[HSE06@PBE] SnGeSeTe, nanosheet (remark: doubtful: the step to a band edge, which was taken from another method's bands, may not hold here): ionization potential = 3.93 eV
[PBEsol] gallium(II) selenide, nanosheet: ionization potential = 5.88 eV
[PBEsol] SnGeBi4Te8, nanosheet, in-plane strain: +1.2%, biaxial: ionization potential = 5.00 eV
[PBEsol] molybdenum disulphide, nanosheet, in-plane strain: +2.4%, biaxial: ionization potential = 5.83 eV
[PW91] indium monoselenide, nanosheet: ionization potential = 6.01 eV
[r2SCAN] tungsten disulphide, nanosheet: ionization potential = 5.91 eV
[optB88-vdW] PbSnO2, sheet, +2% uniaxial strain in its plane, at right angles to a shortest lattice vector: ionization potential = 4.85 eV
[HSE06@PBE] Al2BN3, nanosheet, in-plane strain: -1%, biaxial: ionization potential = 6.19 eV
[PBE] Sb2SeTe2, nanosheet, in-plane strain: +3%, biaxial (remark: doubtful): ionization potential = 5.21 eV
[PW91] MgMnCl4, nanosheet: ionization potential = 6.41 eV
[PBE+D3(BJ)] Bi2STe2, sheet (remark: doubtful): ionization potential = 6.17 eV
[PBE] BiSb3S6, sheet (remark: doubtful): ionization potential = 6.01 eV
[r2SCAN] HfSnSSe3, nanosheet, in-plane strain: +3%, biaxial (remark: doubtful): ionization potential = 6.45 eV
[LDA] ZrSnS4, nanosheet: ionization potential = 6.67 eV
[HSE06@PBE] GaTe, sheet, +2% uniaxial strain in its plane, at right angles to a shortest lattice vector: ionization potential = 5.37 eV
[PBE] Bi2InSbTe6, nanosheet (remark: doubtful): ionization potential = 5.15 eV
[HSE06] Cd2AsBr, sheet (remark: doubtful): ionization potential = 5.00 eV
[PW91] VSeTe, nanosheet (remark: doubtful): ionization potential = 5.31 eV
[HSE06@PBE] Hg3Pb2SiCl18, sheet: ionization potential = 8.46 eV
[PBEsol] AsSbSe3, nanosheet (remark: doubtful): ionization potential = 5.26 eV
[rev-vdW-DF2] Zr2SSe3, nanosheet: ionization potential = 5.95 eV
[LDA] HfZrS4, sheet: ionization potential = 6.60 eV
[PBEsol] SnPtSe2S2, nanosheet, in-plane strain: +3%, biaxial: ionization potential = 5.66 eV
[PBE0@PBE] ZrSn3S8, nanosheet, in-plane uniaxial ε = +1.5%, ⊥ shortest lattice translation, other dimensions kept constant: ionization potential = 7.60 eV